Calculated properties

formula, space group, theory, theoretical band-gap energy [eV]
HfZrI8, P2, DFT (PBE), 1.76